Simulation summary

SnGe4Se5 (space group C2/m)
functional: DFT-r2SCAN
reflectance trough wavelength: 420 nm
reflectance R(λ_dip): 67 %